Within DFT-PBEsol, a (0001) film of Ag (about 7 Å thick, with In for the outermost Ag) (remark: doubtful) is found to have a density of states within about 0.2 eV of the Fermi level of 0.314 states/eV per atom.
The (001) facet of nisbite (nickel diantimonide) (slab thickness = 5.8 Å) was studied in r²SCAN+rVV10, where its density of states within about 0.2 eV of the Fermi level equals 0.534 states/eV per atom.
The (110) facet of WMoSi₄ [Cmme] (slab thickness = 3.9 Å) was studied in rSCAN, where its density of states within about 0.2 eV of the Fermi level equals 0.559 states/eV per atom.
Within DFT-r2SCAN, the (0001) facet of ReFe₃ [P6₃/mmc] (slab thickness = 8.0 Å) (remark: doubtful) is found to have a density of states within about 0.2 eV of the Fermi level of 1.387 states/eV per atom.
Within DFT (LDA), the (100) surface of WIrO4 [P-421m] (4.6 Å film) is found to have a density of states within about 0.2 eV of the Fermi level of 0.783 states/eV per atom.
Within DFT-PBE, the (001) facet of fcc nickel (slab thickness = 8.8 Å) is found to have a density of states within about 0.2 eV of the Fermi level of 1.734 states/eV per atom, a spin polarisation near the Fermi level of -80.59 % and a largest spin moment on one atom of 0.735 μB.
Within DFT (LDA), a slab model of the (001) surface of chromium monoboride (t ≈ 7 Å, outermost Cr atoms replaced with Fe) is found to have a density of states within about 0.2 eV of the Fermi level of 0.727 states/eV per atom, a spin polarisation near the Fermi level of -42.21 % and a largest spin moment on one atom of 1.633 μB.
Within DFT-PBE, the (100) facet of TiNbO₄ [Cmmm] (slab thickness = 13.2 Å) is found to have a density of states within about 0.2 eV of the Fermi level of 0.457 states/eV per atom.
The (110) surface of TiAl [Pmmm] (9.5 Å film) was studied in DFT-PBEsol, where its density of states within about 0.2 eV of the Fermi level equals 1.144 states/eV per atom.
Within revPBE, the (010) surface of NbIrGe [Pnma] (5.9 Å film) is found to have a density of states within about 0.2 eV of the Fermi level of 0.818 states/eV per atom.
Pt₅NiSi₃ [Amm2] was studied in DFT-r2SCAN, where its density of states within about 0.2 eV of the Fermi level equals 0.204 states/eV per atom.
Within rSCAN, a slab model of the (001) surface of copper (t ≈ 11 Å, outermost Cu atoms replaced with Au) is found to have a density of states within about 0.2 eV of the Fermi level of 0.283 states/eV per atom.
The (11-20) surface of Si2CGe [P3m1] (3.4 Å film) was studied in DFT-PBE, where its density of states within about 0.2 eV of the Fermi level equals 0.114 states/eV per atom.
The (100) facet of Si₃C₂Ge [I4̄m2] (slab thickness = 8.2 Å) was studied in DFT-PBEsol, where its density of states within about 0.2 eV of the Fermi level equals 0.185 states/eV per atom.
The (010) facet of Ni₂GeSi [P2₁/m] (slab thickness = 5.1 Å) was studied in DFT-PBEsol, where its density of states within about 0.2 eV of the Fermi level equals 0.457 states/eV per atom.
The (101̄0) facet of gallium(II) selenide [P6₃/mmc] (slab thickness = 13.3 Å) was studied in PW91, where its density of states within about 0.2 eV of the Fermi level equals 0.355 states/eV per atom.